DFT results

When tetragonal Ni2LaB2C (I4/mmm, tetragonal) (on the lattice of LaIr2B2C) is calculated with PBEsol, the density of states within about 0.2 eV of the Fermi energy is 0.471 states/eV per atom.
When orthorhombic AlBAsSb (Pmm2, orthorhombic) (+1% biaxial strain in the (001) plane, other dimensions held) is calculated with r²SCAN, the density of states within about 0.2 eV of the Fermi energy is 0.034 states/eV per atom, the strain-induced change in total energy is 2.293 meV atom⁻¹ and the average in-plane stress (σ_xx + σ_yy)/2 (tensile > 0) is 1.754 GPa.
When W2VSi2Ge (Cmmm) (on the lattice of Ti2VSi2Ge) is calculated with HSE03, the density of states within about 0.2 eV of the Fermi energy is 0.529 states/eV per atom.
When Zr2Ti2PbSb (I4mm) is calculated with LDA, the density of states within about 0.2 eV of the Fermi energy is 0.832 states/eV per atom.
When Ca2MnO3 (Immm) (on the lattice of Ca2CuO3) is calculated with PBEsol, the density of states within about 0.2 eV of the Fermi energy is 0.147 states/eV per atom, the spin polarisation near the Fermi level is -13.22 % and the maximum local spin moment is 2.676 μB.
When rhombohedral LaBaTe2 (R-3m, rhombohedral) is calculated with MS2, the density of states within about 0.2 eV of the Fermi energy is 0.497 states/eV per atom and the mean carrier speed at the Fermi energy is 5.394 10⁵ m/s.
When cubic AuZr3 (Pm-3n, cubic) (on the lattice of Ti3Au) is calculated with PBEsol+SOC, the density of states within about 0.2 eV of the Fermi energy is 0.920 states/eV per atom.
We ran TM on hexagonal Zr2Hf (P6/mmm, hexagonal) and found that its density of states within about 0.2 eV of the Fermi energy is 0.753 states/eV per atom and its mean carrier speed at the Fermi energy is 3.590 10⁵ m/s.
When tetragonal CuHf2As4 (P-4m2, tetragonal) is calculated with LDA (VWN), the density of states within about 0.2 eV of the Fermi energy is 0.217 states/eV per atom.
We ran LDA on monoclinic Si2Ge3C (Cm, monoclinic) and found that its density of states within about 0.2 eV of the Fermi energy is 0.077 states/eV per atom.
We ran r²SCAN on Mn2RuSi (F-43m) (remark: doubtful: the run may have ended in a false, metastable or unconverged electronic or spin state) and found that its density of states within about 0.2 eV of the Fermi energy is 0.615 states/eV per atom, its mean carrier speed at the Fermi energy is 3.148 10⁵ m/s, its spin polarisation near the Fermi level is -34.96 % and its maximum local spin moment is 3.776 μB.
When orthorhombic AlCo3Mn2 (Cmmm, orthorhombic) is calculated with HISS (remark: doubtful: the cell isn't fully relaxed), the density of states within about 0.2 eV of the Fermi energy is 0.273 states/eV per atom, the spin polarisation near the Fermi level is -8.49 % and the maximum local spin moment is 4.239 μB.